DFT results

reaction RuO$_2$Br⁺(g) → RuOBr⁺(g) + O(g) by ωB97M-V//ωB97X-D3(BJ) (remark: not checked against measurements; unsure, as CCSD(T) disagrees; a ground state's spin is unsure) -> dissociation energy at 0 K 3.21 eV
the gas-phase dissociation SbCl3(OH2)⁺ → SbCl3 + H2O⁺ by ωB97M-V//ωB97X-D3(BJ) (remark: not checked against measurements) -> dissociation energy at 0 K 3.13 eV
gas-phase dissociation ZnMe(SiMe3)⁻ → ZnMe⁻ + SiMe3 by ωB97M-V//ωB97X-D3(BJ) (remark: not checked against measurements; the ion is at best metastable) -> dissociation energy at 0 K 1.85 eV
gas-phase cleavage of the Mn⁺–Br bond in MnBr⁺ to give Mn⁺ and Br by ωB97M-V//ωB97X-D3(BJ) (remark: not checked against measurements; includes a large, rough spin-orbit shift) -> dissociation energy at 0 K 2.56 eV
loss of neutral OH from Cu(OH)$_2$⁻ to form Cu(OH)⁻ in the gas phase by ωB97M-V//ωB97X-D3(BJ) (remark: not checked against measurements; the double hybrid and the other functionals disagree) -> dissociation energy at 0 K 4.57 eV
the gas-phase dissociation Co(allyl)(CO)2⁺ → Co(allyl)(CO) + CO⁺ by ωB97M-V//ωB97X-D3(BJ) (remark: not checked against measurements; the double hybrid and the other functionals disagree) -> dissociation energy at 0 K 8.97 eV
the gas-phase dissociation W(OH)⁻ → W⁻ + OH by ωB97M-V//ωB97X-D3(BJ) (remark: not checked against measurements; includes a large, rough spin-orbit shift) -> dissociation energy at 0 K 4.42 eV
gas-phase dissociation SiPhCl3⁻ → SiPhCl2 + Cl⁻ by ωB97M-V//ωB97X-D3(BJ) (remark: not checked against measurements) -> dissociation energy at 0 K 1.58 eV